DFT results

Li8PtO6 [#148] by HSE06@PBE -> calculated E_g^dir 3.968 eV
Ga2AlSb3 [#156] by GW (G₀W₀@PBEsol) -> calculated E_g^dir 0.799 eV